CdZnO2 (P-4m2), +1.5% strain along [100], no Poisson relaxation by revPBE+D3 → elastic strain energy 1.670 meV/atom, longitudinal stress in uniaxial tension (+) or compression (−) 2.262 GPa